Computed values

Task: estimate the DFT-PBEsol result for InN2Y [P4/mmm, tetragonal].
Answer: D_calc 7.093 g/cm³, average distance from each atom to its closest neighbor 2.385 Å, unit cell dimension a 3.372 Å, unit-cell edge length c 4.770 Å and mean bond length between the Y site and its 6 nearest neighbours 2.385 Å

Q: What does DFT-PBE give for CHfNNb [R3m, rhombohedral]?
A: The D_calc is 10.68 g/cm³, the average distance from each atom to its closest neighbor is 2.246 Å, the unit cell dimension a is 3.191 Å, the unit-cell edge length c is 15.73 Å and the mean bond length between the Hf site and its 6 nearest neighbours is 2.267 Å.

Q: What does DFT-PBEsol give for YGa2 [P6/mmm]?
A: The D_calc is 6.257 g/cm³ and the average distance from each atom to its closest neighbor is 2.649 Å.

Task: estimate the DFT-r2SCAN result for K2SnGeCl6 [Pm].
Answer: D_calc 2.664 g/cm³, average distance from each atom to its closest neighbor 2.583 Å, unit cell dimension a 5.714 Å, cell length b 6.978 Å, unit-cell edge length c 7.844 Å and β angle of the conventional unit cell 106.0 deg